Calculated properties

MgZnO2 (Pmc21) with Hf on 3.12% of the Zn sites (6.6×10²⁰ cm⁻³), ordered alloy, periodic array of neutral dopants, at the undoped r2SCAN lattice, no spin-orbit coupling | TASK on r2SCAN geometries (remark: not checked against measurements) | valence-band shift ΔEv relative to the undoped crystal, aligned at the host cores: -0.013 eV | unfolded spectral weight of the valence band maximum: 88 % | VBM weight on Hf: 0.0 %
diamond-cubic Ge (Fd-3m), indium-vacancy complex (In_Ge–V_Ge), at the measured lattice, charge -3, atom: In with 6 Ge at 2.82 to 2.83 Å, part of the defect | r2SCAN ΔSCF (remark: such values missed their lab check, which had only other elements; one k-point can split like atoms by about 0.3 eV) | ΔEB(In 3d) relative to In_Ge (q = -1): -0.06 eV | initial-state In 3d binding-energy shift with respect to the In_Ge defect with charge -1: -0.07 eV | core-hole screening contribution to the In 3d binding-energy shift with respect to substitutional In_Ge with charge -1: 0.01 eV
α-Al2O3 (R-3c), La on Al's site next to Si on Al's site, charge -1, atom: O with 1 Si at 1.69 Å, 2 Al at 1.87 to 2.01 Å and 1 La at 2.42 Å, 1.7 Å from the defect | PBEsol ΔSCF on r2SCAN geometries (remark: such values missed their lab check) | ΔEB(O 1s) relative to the perfect crystal: -0.05 eV
beta-Si3N4, technetium substitutional on silicon, charge +1, spin 1, about Cs symmetry, nucleus: Tc with 4 N at 1.83 to 1.92 Å, part of the defect and with the most spin | DD-PBE0 on HSE06 geometries | spin density integrated over the atom's Voronoi cell: 1.389 electrons
interstitial C near the interface of amorphous Al2O3 on amorphous InGaZn4O7, 1.8 Å into the amorphous InGaZn4O7 from interface 1, bonded to 3 O at charge +4, bonded to 1 O + 2 Zn at charge 0 | DFT-r2SCAN (remark: one site in one model; one charge is only metastable; the glass itself may hold the carrier; not converged with the cell's size; its depth differs with its charge; the same calculation in HSE06 missed its lab check) | (+4/+3) charge transition level above the VBM of amorphous InGaZn4O7: 2.23 eV | (+4/+2) charge transition level above the VBM of amorphous InGaZn4O7: 1.44 eV
Mg impurity at the Σ5 (310)[001] symmetric tilt grain boundary in face-centered cubic Rh, substituting for Rh 2.9 Å from the boundary plane, one solute atom per 0.91 nm² | DFT-r2SCAN (remark: this method missed its lab check) | segregation energy ΔE_seg from a bulk Rh substitutional site (negative if bound): -0.02 eV
free-standing (211) slab of antipolar orthorhombic (Pbca) ZrO2 with 5 cation layers, indexed on a 10.1 × 5.3 × 5.1 Å cell, with 4 × (O replaced by NH) on each face per 91 Å² cell | r2SCAN+rVV10 (remark: not checked against measurements; sensitive to the arrangement of H; the k-mesh can miss a band edge) | average ionization potential of the two surfaces: 5.74 eV | E_vac − E_CBM averaged over both faces: 2.20 eV | calculated band-gap energy (counting any surface states): 3.55 eV
gas-phase dissociation SePh2 → SePh + Ph | r2SCAN-D4//ωB97X-D3(BJ) (remark: not checked against measurements) | 0 K bond dissociation energy: 2.85 eV
amorphous gallium-zinc oxide (5:1 Ga:Zn), Zn atom (with a share of the trapped electrons; neighbours O at 1.93, 2.00 and 2.12 Å; nearest metal Ga at 2.58 Å; 1.67 Å from the defect) at an O vacancy with one H 2.4 Å away (charge -1; as H on metal; the missing O was bonded to 2 Ga and 1 Zn; the metals nearest to the vacant site are Ga at 1.5 Å, Zn at 1.7 Å, Ga at 2.1 Å, Ga at 2.6 Å and Ga at 2.9 Å) | r2SCAN ΔSCF (remark: not checked against measurements; a learned potential made the glass; metals trap two of the electrons; without the cell's charged background, about 0.2 eV higher per unit of positive charge) | Zn 2p core-level binding energy shift relative to the Zn average in the defect-free film: -0.45 eV
gaseous MeOCH2CH2OMe, name: 1,2-dimethoxyethane | G0W0@ωB97X-D3(BJ)//ωB97X-D3(BJ) (remark: not checked against measurements) | vertical ionization energy from occupied level 14 (counted from the HOMO, degenerate levels as one): 20.3 eV | vertical ionization energy from occupied level 15 (counted from the HOMO, degenerate levels as one): 21.5 eV | vertical ionization energy from occupied level 16 (counted from the HOMO, degenerate levels as one): 22.8 eV | vertical ionization energy from occupied level 17 (counted from the HOMO, degenerate levels as one): 24.7 eV | vertical ionization energy from occupied level 18 (counted from the HOMO, degenerate levels as one): 32.0 eV
Ag (Fm-3m), Al migration by the vacancy mechanism, path: the lowest for long-range travel, on Ag's site, paired with a vacancy of Ag | RPBE (remark: a rival form or path lies close; the same calculation in PBEsol missed its lab check) | ΔVm (> 0 if the migration barrier rises under compression): 3.1 Å^3 | minimum ∂Em/∂ε_biax over orientations, (111) plane, tensile strain positive: -20 meV/% | rate of change of the diffusion barrier with equibiaxial tensile strain in the (111) plane, highest value over orientations: -7 meV/% | min. dE_m/dε over orientations (uniaxial stress ∥ [100], tensile ε > 0): -38 meV/% | maximum strain derivative of the migration barrier over orientations, uniaxial stress along [100] (tensile strain positive): 15 meV/%
CuAl2 (I4/mcm), suspended (110)-oriented film, 3.11 nm in thickness,, 29 atomic layers, both faces Al-terminated and cut 1.35 Å above the next Al layer, with 4.9 H atoms/nm² adsorbed in an ordered layer on the top face | DFT-r2SCAN (remark: not checked against measurements) | energy of adsorption per hydrogen atom from 1/2 H2, negative when bound, neglecting zero-point vibrations: -0.37 eV
decomposition of surface-bound HCOOH to surface-bound COOH and H on Mo(110) with 1.7 coadsorbed (CH3)3CN per nm², 1.75 nm² cell | RPBE//rev-vdW-DF2 | activation energy (Ea) relative to the adsorbed reactant state: 0.21 eV | activation barrier for the back reaction starting from separately adsorbed products: 0.89 eV
fluorinated bixbyite In2O3(111) with 10.1 F/nm², etch step HCl(g) → Cl (on 1 In) + H (on 1 O) (HCl splitting its H-Cl bond, starting over In and O), 1.78 nm² cell | rev-vdW-DF2//r2SCAN+rVV10 (remark: not checked against measurements; the surface has many forms, and lower ones may exist) | energy of adsorption before the reaction step (negative if bound): -0.34 eV | reaction energy from the separated reactants to the product: -0.68 eV
gas-phase dissociative ionization e⁻ + Co(EtCp)(OH) → Co(EtCp) + OH⁺ + 2 e⁻ | r2SCAN-D4//ωB97X-D3(BJ) (remark: not checked against measurements) | thermochemical onset at 0 K: 17.28 eV
4H-SiC (P6_3mc), chlorine–magnesium complex (Cl_C–Mg_Si), 4H polytype, charge 0, spin 1/2, on the hexagonal site of C and the quasi-cubic site of Si, about C1 symmetry, nucleus: Cl with 3 Si at 2.21 to 2.47 Å and 1 Mg at 2.32 Å, part of the defect, 2.47 Å from the atom with the most spin | r2SCAN on HSE06 geometries (remark: the isotropic part lacks core polarization; in a test radical the isotropic part was over 25% off the all-electron value) | ³⁵Cl isotropic hyperfine coupling constant: 48.5 MHz | axial part b of the chlorine-35 hyperfine interaction (where A∥ = a + 2b): 1.48 MHz
amorphous mixed oxide of indium, gallium and zinc in the atomic proportions 2:3:1, H atom (neighbours In at 1.94 Å (which has 5 O), In at 2.08 Å (4 O); nearest O at 2.59 and 2.65 Å) at an O vacancy holding one H (charge 0; as H on metal; the missing O was bonded to 3 In; nearest metals In at 2.0 Å, In at 2.1 Å, Ga at 2.4 Å, In at 2.6 Å and Ga at 3.1 Å) | LAK on r2SCAN geometries (remark: not checked against measurements; a learned potential made the glass; it may ionize in a larger cell; this form is never the stable one in HSE06) | A_iso(¹H): 42.3 MHz | ¹H hyperfine coupling tensor principal component (smallest in magnitude): 36.4 MHz | principal value of A(¹H) with the second-largest magnitude: 37.5 MHz | largest-magnitude eigenvalue of the ¹H hyperfine matrix: 53.1 MHz
rearranged form of bare β-Ga2O3(010), then modified (O replaced by 2 F: 0.7 per nm²), recoil ejection of GaF from the surface, kick along the outward normal to the group GaF as a whole with ligands that it shared with its neighbours, which has 3 Ga-O and 1 F-Ga bonds to the surface and whose Ga lies 0.53 Å below the highest atom, 1.37 nm² cell at 0 K | r2SCAN+rVV10 on r2SCAN geometries (remark: not checked against measurements) | E_removal (neutral GaF to infinite separation, unrelaxed): 9.30 eV
H3O⁺-assisted cleavage of the In–N bond by HF in water for the In(OH)2(H2O)-NHIn(OH)2(H2O) cluster model of InN, 3 further explicit waters, etchant at 1 mol/L, its parts already together, a path on which the metal first binds the new group | r2SCAN-D4/SMD//B3LYP-D4 (remark: this method missed its lab check; includes the metal's uptake of water; the metal may hold too few waters; forms with a further bridge, which can be much lower, were left out) | Gibbs free energy change from the separated reactants to the product complex at 25 °C: -160.0 kJ/mol
the reaction Al(CH3)F* → Al(CH3)* + F* on Pt(111) | RPBE//rev-vdW-DF2 (remark: a bond is so stretched that an adsorbate may be little more than its pieces) | activation energy (Ea) relative to the adsorbed reactant state: 1.83 eV
m-HfO2, carbon–zirconium complex (C_O–Zr_Hf), charge +1, spin 1/2, on the O site with 3 Hf at a mean 2.08 Å, about C1 symmetry, nucleus: O with 2 Hf at 2.04 to 2.13 Å and 1 Zr at 2.10 Å, 2.74 Å from the atom with the most spin | DFT-HSE06 | smallest-magnitude principal value of the ¹⁷O hyperfine tensor: -2.45 MHz | ¹⁷O principal hyperfine coupling constant (middle by magnitude): -2.79 MHz | ¹⁷O principal hyperfine coupling constant (largest in magnitude): -14.7 MHz | core spin-polarisation contribution to A_iso(¹⁷O): 3.10 MHz
α-cristobalite SiO2(101) with 4.9 single silanols per nm², O atom (in C3H9O4Si; bonded to O and C; accepting an H bond from O) of the adsorbed product of the step O-SiMe2(OMe)* + O3 → O-SiMe(OMe)(OOOMe)* (earlier: SiMe2(OMe)2 binds at O-H and loses OMe as MeOH), coverage 0.61 per nm² | r2SCAN on r2SCAN+rVV10 geometries (remark: the product may have lower forms) | Q_Bader of O (ground state): -0.57 e | Bader charge of O with the core hole (hole charge included): -0.32 e | increase in the adsorbate's Bader electron population with the core hole (an overestimate of the charge transfer): 0.08
dissociation of adsorbed H2O into adsorbed OH and H on Ir(211) with 1.6 preadsorbed Cp ligands per nm², 1.82 nm² cell | RPBE//rev-vdW-DF2 (remark: any barrier to entering the layer is left out) | TS energy vs. gas-phase reactant: 0.40 eV
perovskite BaTiO3/BaSnO3 (111) superlattice, 3 and 1 cation planes in turn, stress-free, space group C2, pseudocubic axes a ≤ b ≤ c | PBEsol on r2SCAN+rVV10 geometries (remark: not checked against measurements) | avg. Sn Born effective charge (BEC, aa component): 5.37 e | mean Born charge of tin in the b direction: 5.33 e | mean Born effective charge Z*cc of Sn: 5.33 e | avg. O Born effective charge (BEC, aa component): -3.04 e | mean Born charge of oxygen in the b direction: -2.96 e | mean Born effective charge Z*cc of O: -2.96 e